Calculated properties

Formula, Space group, System, measured, Theory, Result
LiInAlSbN4, Pc, -, -, r2SCAN+rVV10, density 5.28 g/cm³; cohesive energy 4.26 eV/atom
Bi7O18Ta3, P1, -, Bi7O18Ta3 (phase not stated): density = 9.395 g/cm³ (from XRD lattice parameters), r2SCAN, density 9.28 g/cm³; energy above competing phases 3 meV/atom; cohesive energy 5.27 eV/atom
Gd8O19Ti4, P-1, -, -, r2SCAN, density 6.56 g/cm³; energy above competing phases 25 meV/atom; cohesive energy 6.98 eV/atom
Ba4Sb2Te, Cc, -, -, r2SCAN+rVV10, density 5.37 g/cm³; energy above competing phases -47 meV/atom; cohesive energy 4.01 eV/atom
BaGaO6SbSr, F-43m, -, -, r2SCAN+rVV10, density 6.78 g/cm³; energy above competing phases 11 meV/atom; cohesive energy 5.23 eV/atom
As6Ru7Sc4, Im-3m, -, -, r2SCAN, density 8.36 g/cm³; energy above competing phases -31 meV/atom; cohesive energy 5.41 eV/atom; states at Fermi level 0.55 per eV per atom
STaW, P4/nmm, -, -, r2SCAN, density 12.84 g/cm³; energy above competing phases 232 meV/atom; cohesive energy 6.78 eV/atom; states at Fermi level 0.74 per eV per atom
As3C10Ge3Ta6V8, Pm, -, -, r2SCAN, density 9.38 g/cm³; energy above competing phases 70 meV/atom; cohesive energy 6.59 eV/atom; states at Fermi level 0.45 per eV per atom
As2Mg4Te, R-3m, -, -, r2SCAN, density 3.26 g/cm³; energy above competing phases 167 meV/atom; cohesive energy 2.82 eV/atom
Ga12Tb4W, Im-3m, -, -, r2SCAN, density 8.60 g/cm³; energy above competing phases 50 meV/atom; states at Fermi level 0.37 per eV per atom
InIr2Th2, Cmmm, -, -, r2SCAN, density 13.18 g/cm³; energy above competing phases 39 meV/atom; cohesive energy 6.63 eV/atom; states at Fermi level 0.45 per eV per atom
Ca2Cu3O6Ta, C2/m, -, -, r2SCAN, density 5.34 g/cm³; energy above competing phases 36 meV/atom; cohesive energy 5.63 eV/atom
Al10Ca2Ga4O32Sr10Te, I-4, -, -, r2SCAN, density 3.75 g/cm³; energy above competing phases 23 meV/atom; cohesive energy 5.79 eV/atom
Ni9PtW2, I4/mmm, -, -, r2SCAN, density 12.96 g/cm³; energy above competing phases 16 meV/atom; cohesive energy 5.37 eV/atom; states at Fermi level 0.44 per eV per atom
Cr8Mn4Si23, C2, -, -, r2SCAN, density 5.24 g/cm³; cohesive energy 4.46 eV/atom
CoNi2B3, Cmcm, -, -, r2SCAN, density 7.38 g/cm³; energy above competing phases 10 meV/atom; cohesive energy 5.66 eV/atom; states at Fermi level 0.32 per eV per atom
O8RuTi3, Pmmm, -, -, r2SCAN, density 4.92 g/cm³; energy above competing phases 44 meV/atom; cohesive energy 6.33 eV/atom
AlHf4N2, Cmcm, -, -, r2SCAN+rVV10, density 12.17 g/cm³; energy above competing phases 72 meV/atom; cohesive energy 7.00 eV/atom; states at Fermi level 0.35 per eV per atom
CHfSc, Pnma, -, -, r2SCAN, density 7.76 g/cm³; energy above competing phases 141 meV/atom; cohesive energy 6.59 eV/atom; states at Fermi level 0.41 per eV per atom
B5CsF20Mg2, C2/m, -, -, r2SCAN, density 2.83 g/cm³; energy above competing phases 6 meV/atom; cohesive energy 5.16 eV/atom
delafossite-type CuNdO2, -, -, -, optB86b-vdW, density 5.78 g/cm³; energy above competing phases 45 meV/atom
Lu2Ni2O7, Fd-3m, -, -, r2SCAN, density 8.46 g/cm³; energy above competing phases -17 meV/atom; cohesive energy 5.73 eV/atom
In2Ru2Zr3, I4/mmm, spin-paired calculation, -, r2SCAN, density 8.43 g/cm³; cohesive energy 5.38 eV/atom; states at Fermi level 0.388 per eV per atom
N7Sc5, P4/mmm, -, -, r2SCAN+rVV10, density 3.63 g/cm³; energy above competing phases 113 meV/atom; cohesive energy 6.33 eV/atom; states at Fermi level 0.02 per eV per atom